compound, space group, case, functional, shear modulus (VRH average) [GPa], modulus of elasticity (Hill average) [GPa], C11 [GPa], C12 [GPa], C13 [GPa], C33 [GPa]
Pd2PTe3, P-3m1, on the lattice of Pd2AsTe3, MACE-MPA-0 (machine-learned potential), 14.11, 37.38, 82.34, 51.08, 21.27, 30.09